Computed values

hybrid DFT (HSE06) predicts that LaPd2Sn2 (space group C2/m, monoclinic) has a ΔE_f of -0.96 eV per atom.